Calculated properties

gaseous AuCl3 (name: gold trichloride) was studied in G0W0@ωB97X-D3(BJ)//ωB97X-D3(BJ) (remark: not checked against measurements), where its binding energy of occupied level 7 (counted from the highest, with levels of like energy grouped) equals 15.1 eV, its binding energy of occupied level 8 (counted from the highest, with levels of like energy grouped) equals 15.7 eV, its binding energy of occupied level 9 (counted from the highest, with levels of like energy grouped) equals 16.1 eV, its binding energy of occupied level 10 (counted from the highest, with levels of like energy grouped) equals 16.1 eV, its binding energy of occupied level 11 (counted from the highest, with levels of like energy grouped) equals 25.0 eV and its binding energy of occupied level 12 (counted from the highest, with levels of like energy grouped) equals 26.1 eV.
The reaction Ge-Se + NH3 → Ge-NH2 + H-Se of one molecule with one Ge-Se bond in GeSe glass (at one 2.4 Å bond picked as typical, with the attacked Ge bonded to 2 Se and 2 Ge, and the leaving Se to 2 Ge at an angle of 94° to the bond, with the molecule beside it, before it reacts) was studied in r2SCAN+rVV10 (remark: a learned potential made the glass; other bonds change too), where its distance from the attacked Ge to the leaving Se equals 2.42 Å, its distance from the attacked Ge to the molecule's N equals 3.45 Å, its distance from the molecule's N to the transferred H equals 1.02 Å and its distance from the leaving Se to the transferred H equals 4.12 Å.
Within RPBE, a single Ni adatom on Fe(100) is found to have a distance to the nearest Fe atom (at the easiest hop's saddle) of 2.22 Å, a height above the clean surface's outermost atom (at the easiest hop's saddle) of 1.17 Å, a Bader charge (at the easiest hop's saddle) of -0.25 e and a magnitude of its Hirshfeld spin moment (at the easiest hop's saddle) of 0.95 μB.
the reaction Ni(CH2CHCH2)2* → Ni(CH2CHCH2)* + CH2CHCH2* on Ni-terminated δ-Ni2Si(100) (axes b < a < c) precovered with 2.9 CH2CHCH2 per nm² (1.05 nm² cell) was studied in harmonic transition-state theory on r2SCAN+rVV10//rev-vdW-DF2 (remark: the same calculation in rev-vdW-DF2 missed its lab check on clean surfaces' barriers; the saddle has no imaginary mode on a rigid slab; may be too fast, as any rise to the separated fragments isn't counted), where its log10 of the forward rate constant in s⁻¹ (200 °C) equals 5.1, its log10 of the forward rate constant in s⁻¹ (300 °C) equals 6.4, its log10 of the forward rate constant in s⁻¹ (400 °C) equals 7.4 and its log10 of the reaction probability per collision from the gas (300 °C, if the layer doesn't block it) equals -3.0.
A primary Mo recoil in MoS2 (molybdenum(IV) sulfide) (2H polytype (6 S neighbours), 150-atom box at 0 K on the r2SCAN+rVV10 lattice, knock-on velocity parallel to [0.69 0.31 -1 -0.51], 31° from head-on at a bonded neighbour, clearing the S atom 2.1 Å ahead by 1.2 Å, single 22.6 eV knock-on run) was studied in r2SCAN molecular dynamics, where its distance of the struck atom from its site (at 6.38 fs) equals 0.42 Å, its distance of the struck atom from its site (at 9.98 fs) equals 0.64 Å, its distance of the struck atom from its site (at 13.95 fs) equals 0.86 Å, its distance of the struck atom from its site (at 20.81 fs) equals 1.17 Å, its distance of the struck atom from its site (at 30.35 fs) equals 1.52 Å and its distance of the struck atom from its site (at 46.3 fs) equals 2.06 Å.
Within r2SCAN+rVV10//rev-vdW-DF2, the elementary step Co(CO)3(NO)* → Co(CO)2(NO)* + CO* over the Si termination of CoSi2(111) in the presence of preadsorbed hydrogen (8.1 atoms/nm²) (1.12 nm² of surface per periodic cell) (remark: the same calculation in rev-vdW-DF2 missed its lab check on clean surfaces' barriers; counts from the reactant's rearranged layer; the top may be too high, as its layer is in a higher form than the reactant's; the clean surface's value is doubtful) is found to have an energy of the transition state less that on the clean surface, both relative to the gas of -0.05 eV.
Ir self-diffusion along the coincidence interface of Ir(111) with β-Si3N4(0001) (periodic interface cell with 25:3 surface cells, 30° between the lattices, Si3N4 strain 3.2% × 3.2%) was studied in DFT (r2SCAN) (remark: this method missed its lab check; an idealized interface), where its formation energy of the Ir vacancy equals 0.29 eV and its formation energy of the Ir self-interstitial equals 0.81 eV.
A Cl atom (bonded to Mo, and to 2 Mo of the surface) of intact adsorbed MoOCl4 on Mo(110)-(2×1)-O (θ = 1/2, 3-fold hollow sites) (0.89 nm⁻² coverage) was studied in r2SCAN ΔSCF on r2SCAN+rVV10 geometries (remark: its lab check passed, but had no case like this; partly dissociated, with a bond stretched by over 18%; at best metastable, as a reacted form is lower), where its core-level Cl 2p3/2 binding energy (from the Fermi level, calibrated to one measured line) equals 198.75 eV.